When WSi (space group Amm2) is calculated with OFR2, the density of states within about 0.4 eV of the Fermi energy is 0.347 states/eV per atom.